[r²SCAN+rVV10] UPmCs2Se4 in No. 10: Pm–Se nearest-neighbor distance = 2.96 Å, U–Se nearest-neighbor distance = 2.97 Å, Cs–Se nearest-neighbor distance = 3.59 Å
[r2SCAN] TiMnCo2Rh2Al2 in P-4m2: Co–Al nearest-neighbor distance = 2.56 Å, Mn–Co nearest-neighbor distance = 2.56 Å, Rh–Al nearest-neighbor distance = 2.56 Å, Ti–Rh nearest-neighbor distance = 2.56 Å
[r2SCAN] Ru2BaO6 in No. 55: Ru–O nearest-neighbor distance = 1.91 Å, Ba–O nearest-neighbor distance = 2.68 Å
[r2SCAN] Y2CuIn3 in P3m1: Cu–In nearest-neighbor distance = 2.75 Å, distance between nearest indium atoms = 2.85 Å, Y–Cu nearest-neighbor distance = 3.00 Å, Y–In nearest-neighbor distance = 3.13 Å